First-principles data

Q: What does r²SCAN give for Cd3ZnS3Se in Pm (under uniaxial strain of +0.75% in the [010] direction)?
A: The cell parameter a is 6.709 Å, the unit cell dimension b is 4.150 Å, the cell parameter along the c axis is 7.119 Å, the ρ is 4.840 g/cc, the average nearest-neighbor distance is 2.457 Å and the shortest bond length from Cd to its first coordination sphere is 2.535 Å.

Q: What does PBE give for WCo2 in I4/mmm (remark: doubtful: it includes the strain energy of another functional's geometry)?
A: The E_form is 0.15 eV atom⁻¹.

Q: What does r²SCAN give for CdZnTe2 in P3m1?
A: The E_form is -0.54 eV atom⁻¹.

Task: estimate the PBEsol0 result for KAuS in Cmcm (under uniaxial strain of -0.8% in the [001] direction).
Answer: calculated minimum vertical band gap 3.518 eV

Q: What does rVV10 give for BaNi2PAs in P4mm (spin-unpolarized) (remark: doubtful)?
A: The electronic density of states near the Fermi level (within about 0.4 eV) is 0.715 states/eV per atom.

Q: What does r2SCAN+D3(BJ)+SOC give for SnPtS2Se2 in P2/m (remark: doubtful: it includes the strain energy of another functional's geometry)?
A: The E_form is -0.51 eV atom⁻¹.

Task: estimate the r²SCAN result for Au3Ag2In2Sn3 in Pm (at 3 GPa).
Answer: cell parameter a 5.743 Å, unit cell dimension b 4.005 Å, cell parameter along the c axis 9.932 Å, ρ 10.61 g/cc, average nearest-neighbor distance 2.832 Å and shortest bond length from Sn to its first coordination sphere 2.769 Å

Task: estimate the PBEsol result for CdHg4Se5 in Imm2.
Answer: lowest zone-center optical phonon frequency (negative if imaginary) 19.68 cm^-1

Q: What does WC give for SrPtSb in P-6m2 ((0001) plane strained biaxially by +0.75%)?
A: The electronic density of states near the Fermi level (within about 0.2 eV) is 0.473 states/eV per atom and the average vF is 6.172 10⁵ m/s.

Q: What does rSCAN give for Li7Mn4IrO12 in C2?
A: The largest single-site spin moment (m_max) is 3.645 Bohr magnetons.

Task: estimate the PBE result for FeLa2BiO6 in R-3 (+1.6% uniaxial deformation along [1-100], cell otherwise fixed).
Answer: largest single-site spin moment (m_max) 4.124 Bohr magnetons

Task: estimate the r²SCAN result for Fe2Ge3 in P-4c2 (remark: doubtful: the gap is so narrow that the bands may be inverted).
Answer: directionally averaged hole effective mass (harmonic mean) 0.274 m_e